Calculated properties

Aniline adsorbed on α-cristobalite SiO2(101) surface with 4.9 Si-H groups per nm² (lateral cell area: 1.63 nm²) was studied in r²SCAN+rVV10, where its shortest distance from the molecule's H to the surface's O equals 2.25 Å and its net Bader charge of the adsorbed molecule equals 0.02 e.